Formula, Symmetry, Functional, Atomic volume [Å^3/atom]
VZrCSi, No. 160, r2SCAN, 13.9